DFT results

DFT-PBEsol gives trirutile-type MgTa₂O₆ (-1.5% biaxial strain parallel to (001)) (remark: without LO-TO splitting) a highest zone-center phonon of 896 cm⁻¹. DFT-HSE06 predicts that Nb2MoCo in P4/mmm has a volume of 15.7 Å³ per atom. r2SCAN+D3(BJ) gives CdI2-type SiS₂ (+3% biaxial strain in (0001), no Poisson relaxation) an energy relative to the unstrained cell of 24.74 meV/atom and a mean in-plane stress, positive in tension of 6.814 GPa. DFT-HSE06 predicts that Pb₃CdS₂Se₂ in R3̄m has a lattice constant a of 4.197 Å, a lattice constant c of 41.19 Å, a density of 7.579 g/cm³ and a mean distance to the nearest neighbour of 2.943 Å. DFT-HSE06 gives the copper silicide Cu₃Si₂ in C2/m (in the Cu₃Ga₂ lattice) a density of states within about 0.2 eV of the Fermi level of 0.253 states/eV per atom. DFT-r2SCAN predicts that the vanadium titanium boride VTiB₂ in Amm2 (at 10 GPa) has a volume of 9.4 Å³ per atom. DFT-r2SCAN predicts that TaV2MoO6 in R3 (remark: doubtful) has a formation energy of -2.47 eV per atom. DFT-HSE06 gives HfV3Si2C6 in P3m1 a formation energy of 0.02 eV per atom.